| Compound | Space group | System | Method | κL along the highest-κ direction at 300 K (r2SCAN, BTE) [W m⁻¹ K⁻¹] | Average lattice thermal conductivity κL at 300 K without isotope scattering (Boltzmann transport equation, r2SCAN) [W m⁻¹ K⁻¹] | Four-phonon scattering fraction for heat-carrying modes at 300 K from the Boltzmann transport equation with r2SCAN [%] | MFP below which phonons contribute 50% of κ_lat at 300 K (r²SCAN, BTE) [nm] | Lattice contribution to the thermal conductivity along a at 300 K (Boltzmann transport, r2SCAN functional) [W m⁻¹ K⁻¹] | Lattice thermal conductivity along the b axis at 300 K (BTE, r2SCAN) [W m⁻¹ K⁻¹] |
|---|---|---|---|---|---|---|---|---|---|
| HfZr2Ta2O11 | C2 | temperature: 300 | DFT-r2SCAN | 10.18 | 7.41 | 11.1 | 18.6 | 9.80 | 10.18 |